Calculated properties

a free-standing (-111) film of 6 cation layers cut from monoclinic (P21/c) HfO2 (bare, doped with 1 Be for Hf and 1 O vacancy per 44 Å² cell, dopants in the second cation layer) was studied in PBEsol on r2SCAN+rVV10 geometries (remark: the same calculation in r2SCAN+rVV10 missed its lab check), where its segregation energy from the film's middle (negative if favorable) equals -0.361 eV per Be.
Within ωB97M-V//ωB97X-D3(BJ), gaseous ZnBr2 (name: zinc dibromide) is found to have a vertical ionization energy of 10.84 eV.
Se on C's site in C (Fd-3m) (charge +2, no free-carrier scattering, 1e20 defects/cm³) was studied in r2SCAN + T-matrix and Boltzmann transport (remark: this method missed its lab check on dopants that give free carriers), where its mean phonon-defect scattering rate τ⁻¹ at 4 THz from the mass perturbation V_M alone equals 1.9 ns⁻¹, its mean phonon-defect scattering rate τ⁻¹ at 6 THz from the mass perturbation V_M alone equals 18 ns⁻¹, its mean phonon-defect scattering rate τ⁻¹ at 8 THz from the mass perturbation V_M alone equals 200 ns⁻¹, its mean phonon-defect scattering rate τ⁻¹ at 12 THz from the mass perturbation V_M alone equals 200 ns⁻¹, its mean phonon-defect scattering rate τ⁻¹ at 16 THz from the mass perturbation V_M alone equals 71 ns⁻¹ and its mean phonon-defect scattering rate τ⁻¹ at 24 THz from the mass perturbation V_M alone equals 75 ns⁻¹.
The reaction nPrCOOH → C4H7O2* + H* (by O-H scission; nPrCOOH = butanoic acid) on amorphous Al2O3 film surface with an areal OH density of 7.2/nm² (1.11 nm² periodic slab model) was studied in r2SCAN+rVV10 (remark: this method missed its lab check on barriers; one patch of a glass that a learned potential made; the slab has a lower form), where its transition-state energy relative to the adsorbed state equals 0.31 eV and its transition-state energy relative to the separated reactants equals -1.24 eV.
the first transition state in the aqueous cleavage of the V-O bond of VO(OH)2-OVO(OH)2 (a cluster model of V2O5) by HF2⁻ (3 further explicit waters, etchant at 1 mol/L, a path on which the metal first binds the new group; at this point: V-F forms and H transfer) was studied in B3LYP-D4/C-PCM, where its V-O bond distance (bond to the leaving group) equals 1.786 angstrom, its unsigned wavenumber of the imaginary mode equals 587 cm^-1, its interatomic distance r(V-F) for the developing bond equals 2.208 angstrom and its ∠(incoming group···central atom–leaving group) equals 82 °.
The reaction AsH3 → AsH2* + H* (with the H going to the surface's O, opening one of the surface's Si-O bonds) on amorphous SiO2 with 4.1 OH per nm² (1.45 nm² cell, gas at 10 Pa) was studied in transition-state theory on r2SCAN+rVV10 (remark: this method missed its lab check on sticking probabilities; one patch of a glass that a learned potential made; the product can fall back, so it assumes a further step that takes 1 s; the slab has a lower form), where its common logarithm of the net per-site reaction rate in s⁻¹ at 150 °C, competition from other reactions ignored equals -20.7, its common logarithm of the net per-site reaction rate in s⁻¹ at 250 °C, competition from other reactions ignored equals -18.5, its common logarithm of the net per-site reaction rate in s⁻¹ at 350 °C, competition from other reactions ignored equals -17.2 and its common logarithm of the net per-site reaction rate in s⁻¹ at 450 °C, competition from other reactions ignored equals -16.3.
The reaction HfCp(NMe2)3 → Hf(C5H5)(NMe2)2* + NMe2* (HfCp(NMe2)3 = (cyclopentadienyl)tris(dimethylamido)hafnium) at a full inhibitor layer of butanethiol (bound by BuSH → C4H9S* + ½ H2; 6.1 per nm²), less one molecule per cell, on pristine Cu(111) (lateral cell area 1.48 nm², under 10 Pa of gas) was studied in transition-state theory on optB88-vdW//r2SCAN+rVV10 (remark: not checked against measurements; a surface atom is drawn up, over an unknown barrier; from a constrained structure, not a true saddle; its electronic state is in doubt; with estimated vibrations), where its log10 of the rate constant from the adsorbed state in s⁻¹ at 250 °C equals -26.1.
An H atom (neighbours Ga at 1.64 Å (which has 3 O), Ga at 1.90 Å (3 O); nearest O at 2.71 and 2.73 Å) at an O vacancy holding two H (charge +2; as one H on metal and a hydroxyl; the missing O was bonded to 2 Ga and 1 Zn; nearest metals Ga at 1.7 Å, Ga at 1.9 Å, In at 4.0 Å, Ga at 4.0 Å and Zn at 4.2 Å) in low-density amorphous InGaZnO4 (5.24 g/cm³) was studied in LAK on r2SCAN geometries (remark: such values missed their lab check, which had only other elements; a learned potential made the glass), where its nuclear quadrupole coupling constant C_Q of ²H equals 0.081 MHz and its asymmetry parameter η of the electric field gradient tensor equals 0.15.
Within DFT (r2SCAN), lithium incorporated on the gallium sublattice (LiGa) in β-gallium(III) oxide (C2/m, no. 12) (4i Wyckoff site, 4 O neighbours, mean distance 1.85 Å) (remark: this charge state isn't settled) is found to have a nearest-neighbour Li–O distance, charge state +1 of 1.85 angstrom, an off-center displacement of Li (charge state +1) of 0.15 angstrom, a nearest-neighbour Li–O distance, charge state 0 of 1.86 angstrom and an off-center displacement of Li (charge state 0) of 0.12 angstrom.
A vacancy on the silicon sublattice (VSi) in 4H-silicon carbide (Si_h site, net magnetic moment 2 μB at q = 0 and 3 μB at q = -1, not the lowest-energy form but a metastable one at q = 0) was studied in DD-r2SCAN (remark: may be a broken-symmetry spin state; such values missed their lab check), where its E_rel (q = 0, from the q = -1 geometry) equals 0.24 eV, its Huang–Rhys factor for lattice relaxation after the charge-state change -1 → 0, evaluated in charge state 0 equals 3.5, its effective phonon energy at charge 0, 0/-1 configuration coordinate equals 55 meV, its E_rel (q = -1, from the q = 0 geometry) equals 0.24 eV, its Huang–Rhys factor for lattice relaxation after the charge-state change 0 → -1, evaluated in charge state -1 equals 3.5 and its effective phonon energy at charge -1, 0/-1 configuration coordinate equals 55 meV.
Within rev-vdW-DF2, Si/W2N(001) (single adatom, clean surface, tetragonal β-Mo2N structure type) (remark: the same calculation in r2SCAN+rVV10 missed its lab check on barriers; the surface is metastable, as it has a lower form) is found to have an E_a for hopping along the fast-diffusion direction of 1.572 eV.
the gas-phase dissociative ionization e⁻ + In(OMe)2 → In(OMe)⁺ + OCH3 + 2 e⁻ was studied in CCSD(T)//ωB97X-D3(BJ) (remark: not checked against measurements), where its E_th (thermochemical, 0 K) equals 9.51 eV.
the intermediate in the aqueous oxidation of the Ge-H bond of Ge(GeH3)2F-H (a cluster model of germanium) by HO2⁻ (3 further explicit waters, etchant at 1 mol/L, multistep oxidation; at this point: adduct) was studied in B3LYP-D4/C-PCM, where its Ge–H(leaving group) distance equals 1.542 angstrom, its length of the new Ge-O bond equals 2.023 angstrom and its entering group–reaction centre–leaving group bond angle equals 85 °.
Within LAK on r2SCAN geometries, an O atom (neighbours Ga at 1.84 Å (which has 4 O), Zn at 1.93 Å (4 O), In at 2.14 Å (5 O); H at 2.13 Å; 2.13 Å from the defect) at an O vacancy holding two H (charge +1; as two H on metals; the missing O was bonded to 2 In and 2 Zn; nearest metals Zn at 2.0 Å, In at 2.0 Å, Zn at 2.2 Å, In at 2.9 Å and Ga at 3.0 Å) in amorphous phase of In-Ga-Zn-O with 1:1:4 cation stoichiometry (remark: a learned potential made the glass; the structure isn't a minimum in HSE06; this form is never the stable one in HSE06) is found to have a spin-up minus spin-down s-electron count in the atomic PAW sphere of 0.005 electrons and a p-orbital spin population in the atom's PAW sphere of 0.118 electrons.
Within hybrid DFT (HSE06), a carbon–hydrogen defect pair (C_O–H_i) in m-zirconium dioxide (ground-state structure at each charge state q) (remark: not checked against measurements) is found to have a (+3/+1) level relative to the valence band maximum of 2.74 eV, a dε(+3/+1)/dP, referenced to the VBM of -22 meV/GPa and a d[E_C − ε(+3/+1)]/dP of 18 meV/GPa.
Within r2SCAN on r2SCAN+rVV10 geometries, a free-standing (0001) film of 12 cation layers cut from layered hexagonal (P63/mmc) AlN (3.3 x 3.3 x 4.1 Å reference cell for hkl, uncovered surfaces) (remark: not checked against measurements) is found to have a surface energy per unit area (mean of both faces) of 1.0 J/m², an energy relative to bulk wurtzite (P63mc) of 315.4 meV per cation, an energy of the crystal that it was cut from relative to the bulk wurtzite (P63mc) phase of 221.8 meV per cation and a magnitude of the vacuum-level offset between the two faces of 0.00 eV.
An aluminum–fluorine defect pair (AlHf–FO) in ordered Hf0.5Zr0.5O2 (Pc, no. 7) (polar orthorhombic phase, Hf and Zr in alternate (001) planes, charge 0, on the O site with 2 Hf at 2.04 to 2.13 Å and 1 Zr at 2.17 Å, atom: Hf with 6 O at 2.01 to 2.25 Å and 1 F at 2.39 Å, 2.4 Å from the defect) was studied in DFT (r2SCAN), where its ground-state Bader charge of Hf equals 2.65 e and its shift in the QTAIM atomic charge of Hf from its value in the defect-free crystal equals -0.01 e.
Mo(110) with one Mo atom 4.4 Å below the surface replaced by Hf was studied in RPBE on rescaled rev-vdW-DF2 geometries (remark: the same calculation in rev-vdW-DF2 missed its lab check on pure metals), where its formation energy of substitutional Hf on the Mo site (referenced to the elemental solids) equals -0.42 eV.
Within HSE06-D3(BJ)//r2SCAN+rVV10, the reaction In(C2H5)* + F* + Zn(C2H5)2(g) → In(C2H5)2* + ZnF(C2H5)(g) at a top In atom (originally bonded to 6 F) on InF3(01-12) surface (in-plane supercell area: 1.17 nm2) (remark: not checked against measurements; a state may be metastable) is found to have a reaction energy of the ligand's uptake of 0.80 eV.
the gas-phase dissociative ionization e⁻ + TeCl2 → TeCl⁺ + Cl + 2 e⁻ was studied in r2SCAN-D4//ωB97X-D3(BJ) (remark: not checked against measurements), where its E_th (thermochemical, 0 K) equals 11.34 eV.
Within PBEsol on HSE06 geometries, Ge on N's site in wurtzite GaN (P63mc) (charge +1, spin 1, about C3v symmetry, nucleus: Ga with 3 N at 1.94 Å and 1 Ge at 2.26 Å, 2.26 Å from the atom with the most spin) (remark: the isotropic part lacks core polarization) is found to have an A_iso(⁶⁹Ga) of -45.5 MHz and a Ga-69 dipolar hyperfine constant A_dip (A∥ = A_iso + 2A_dip) of -1.33 MHz.
An N atom (bonded to 2 C and Zr; one of 3 alike) of intact adsorbed Zr(NMe2)4 on Ru(0001) with 1 ML of H in fcc sites (at a coverage of 0.99/nm²) was studied in r2SCAN+rVV10 (remark: partly dissociated, with a bond stretched by over 18%; a bond of the surface opens), where its min. N-C bond distance equals 1.44 angstrom, its max. N-C bond distance equals 1.45 angstrom, its bond distance R(N–Zr) equals 2.06 angstrom and its height z (z = 0 at the top heavy atom of the adsorbate-free surface) equals 4.0 angstrom.
Si vacancy in VSi2 (P6222) was studied in RPBE (remark: the same calculation in r2SCAN missed its lab check on diffusion in compounds), where its in-plane migration energy E_m (⊥ c) equals 0.54 eV, its sum of defect formation energy and basal-plane migration barrier, stoichiometric crystal at 300 °C equals 2.46 eV, its migration barrier along c equals 0.69 eV and its activation energy for diffusion along c (formation + migration), stoichiometric crystal at 300 °C equals 2.61 eV.
EtCOOH adsorbed on Si0.5Ge0.5(100)-(2×1), with one H on each dimer atom (adsorbed as the whole molecule, 0.82 per square nanometre) was studied in ωB97M-V//r2SCAN+rVV10 (remark: not checked against measurements; one random arrangement of the alloy; at best metastable, as a reacted form is lower in r2SCAN+rVV10), where its adsorption energy E_ads (negative = exothermic) equals -0.48 eV.
Within r2SCAN+rVV10, V_O near the interface of amorphous HfO2 deposited on monolayer MoS2 (d = 2.1 Å from interface 1 into a-HfO2, local coordination 3 × Hf) (remark: one site in one model; shallow levels aren't counted; a lower structure may be missing) is found to have an energetically favored charge state across the whole bandgap of monolayer (ML) MoS2 of 2 e.
Iridium incorporated on the boron sublattice (IrB) in h-boron nitride (P6_3/mmc, no. 194) was studied in G₀W₀@r2SCAN + r2SCAN+rVV10 relaxation energies (remark: spin-orbit coupling matters here, and is left out; a lower state may be missing; less sure for a partly filled d or f shell; an unsure finite-size correction; the host's gap may be too narrow; not converged with the cell's size; not checked against measurements), where its (-2/-3) level relative to the valence band maximum equals 5.62 eV.
cubic CsAuCl3 (r2SCAN lattice parameters and atomic positions) was studied in HSE06 + Boltzmann transport with a constant mean free path (remark: not checked against measurements; without dispersion, so weakly bound layers or chains may lie too far apart), where its transverse Lorentz-force magnetoresistance Δρ/ρ (mean over three axes, B × MFP = 100 T nm) equals 0.47 %, its transverse Lorentz-force magnetoresistance Δρ/ρ (mean over three axes, B × MFP = 1000 T nm) equals 21 %, its longitudinal orbital magnetoresistance Δρ/ρ at Bℓ = 100 T nm, averaged over three axes equals 0.17 % and its longitudinal orbital magnetoresistance Δρ/ρ at Bℓ = 1000 T nm, averaged over three axes equals 3.0 %.
the rock-salt TiN(001) / L12 Al3Sc(111) junction (listed bottom to top, 10:3 surface-cell match, strain ≤ 1.8%, close-packed rows parallel) was studied in DFT (r2SCAN) (remark: an idealized interface), where its interlayer spacing (between the lower TiN and the upper Al3Sc) equals 2.55 Å, its minimum interatomic distance d_min(N–Al) from the lower TiN slab to the upper Al3Sc slab equals 2.06 angstrom, its minimum interatomic distance d_min(N–Sc) from the lower TiN slab to the upper Al3Sc slab equals 2.33 angstrom, its minimum interatomic distance d_min(Ti–Al) from the lower TiN slab to the upper Al3Sc slab equals 2.83 angstrom and its minimum interatomic distance d_min(Ti–Sc) from the lower TiN slab to the upper Al3Sc slab equals 3.04 angstrom.
Within scalar-relativistic ωB97M-V, a two-atom system of uncharged Co and Hg in free space (lowest electronic state found, head-on collision, vs. center-of-mass energy) (remark: not checked against measurements) is found to have a closest-approach distance at 1 eV of 2.173 angstrom, a closest-approach distance at 3 eV of 1.953 angstrom, a closest-approach distance at 10 eV of 1.685 angstrom, a closest-approach distance at 30 eV of 1.423 angstrom, a closest-approach distance at 100 eV of 1.131 angstrom and a closest-approach distance at 300 eV of 0.884 angstrom.
Within r2SCAN ΔSCF on r2SCAN+rVV10 geometries, a Cl atom (bonded to Al and 2 Ru of the surface; one of 2 alike) of reacted SiMe2Cl2 (split into C2H6Si (on Ru) and 2 × Cl (on Al and Ru)) on pristine RuAl (110) facet (at a coverage of 1.00/nm²) (remark: not checked against measurements; other products may be lower) is found to have a core-level Cl 2p3/2 binding-energy shift (relative to Cl bonded to Si in gaseous SiMe2Cl2, after adding the adsorbate-free surface's work function) of -2.24 eV, an initial-state part of the Cl 2p3/2 shift (relative to Cl bonded to Si in gaseous SiMe2Cl2, after adding the adsorbate-free surface's work function) of 1.06 eV and a final-state (screening) part of the Cl 2p3/2 shift (relative to Cl bonded to Si in gaseous SiMe2Cl2, after adding the adsorbate-free surface's work function) of -3.30 eV.
zinc blende GaN co-doped with 4.17% Zn and 4.17% Si on the cation sites (cell and ions relaxed to zero stress, single Ga44Zn2Si2N48 SQS cell) was studied in DFT (LDA) (remark: not checked against measurements), where its ΔE vs. wurtzite (B4) equals 15.0 meV per formula unit.
Within PBEsol on HSE06 geometries, the mean line of the regular Ge atoms inside the Ge in a stack of GeO2-covered Ge(001) (model #2) (remark: one small model of the interface) is found to have a σ(ΔE_B) over atoms for Ge 2p (initial state) of 0.06 eV.